PBE run on SrIrAs (space group P2_13) finished: volume = 23.8 Å³/atom
r²SCAN run on Na2Pb3Se5 (space group C2/m) finished: volume = 26.8 Å³/atom
r²SCAN run on sodium magnesium phosphate (space group P2_1/c) finished: energy of formation = -2.65 eV/atom
r2SCAN+rVV10 run on RhNbI7 (space group C2/m) finished: energy of formation = -0.43 eV/atom
r²SCAN run on CsCaCo4As4 (space group P4/mmm) finished: largest atomic moment = 1.01 μB, magnetisation = 0.00 T, size of the spin polarisation at Fermi level = 0.0 %, lead of parallel spins over the best other order = -20 meV per magnetic atom
r2SCAN+rVV10 run on Bi2AcO4Cl (space group P4/mmm) finished: bulk modulus = 72 GPa
r2SCAN+U run on BaNiF5 (space group Immm) finished: density = 5.13 g/cm³, energy above competing phases = 31 meV/atom
r²SCAN run on TaV2C2 (space group P6_3/mmc), no spin finished: bulk modulus = 251 GPa
PBE run on spinel cadmium aluminate finished: volume = 10.8 Å³/atom
r2SCAN+rVV10 run on Na2CdTiS4 (space group P2/c) finished: density = 3.53 g/cm³, energy above competing phases = 25 meV/atom, cohesive energy = 3.91 eV/atom
r²SCAN run on KAlP2S6 (space group Fdd2) finished: density = 2.04 g/cm³, energy above competing phases = -10 meV/atom, cohesive energy = 3.69 eV/atom
HSEsol run on magnesium peroxide (space group Pa-3) finished: energy of formation = -1.81 eV/atom; vs observed: formation enthalpy = -148.9 kcal/mol (298 K)
r2SCAN+rVV10 run on Ag2ReI2Cl4 (space group P21/c) finished: energy of formation = -0.56 eV/atom
r²SCAN run on Gd3Co11B4 (space group P6/mmm) finished: density = 9.01 g/cm³, energy above competing phases = 35 meV/atom, cohesive energy = 5.20 eV/atom, states at Fermi level = 0.60 per eV per atom
r²SCAN run on dititanium nitride (space group P-31m) finished: net moment = 0.00 μB/atom
DD-r2SCANH with spin-orbit coupling run on CaTeO3 (space group P21) finished: excess of the least direct gap over the band gap by DD-r2SCANH = 0.00 eV